compound  case  theory  remark  static k value perpendicular to the c-axis at fixed strain  ε33^S (static)
scandium-doped wurtzite GaN (25% of cation sites)  (0001) film at -2% biaxial strain, one quasi-random Ga36Sc12N48 cell  DFT (LDA)  not checked against measurements  10.33  11.91
wurtzite GaN with Mg on 4.17% of the cation sites and Zr on 4.17% of the cation sites  stress-free, one quasi-random Ga44Mg2Zr2N48 cell  hybrid DFT (HSE06)  not checked against measurements  9.52  10.87